First-principles data

monoclinic HfO2 (P21/c), Sc on Hf's site next to interstitial Cu, charge -1, spin 1/2, about C1 symmetry, nucleus: O with 4 Hf at 2.09 to 2.30 Å and 1 Cu at 2.27 Å, 2.27 Å from the atom with the most spin | HSE06 hybrid DFT (remark: this charge is never the stable one) | ¹⁷O hyperfine coupling (A_xx + A_yy + A_zz)/3: -50.3 MHz | anisotropic ¹⁷O hyperfine coupling constant b (A∥ = a + 2b): -10.2 MHz | eQV_zz/h at the ¹⁷O nucleus: 1.12 MHz | η: 0.25 | N↑ − N↓ in the atom's Voronoi cell: 0.075 electrons | integrated s spin density inside the atomic PAW sphere: 0.006 electrons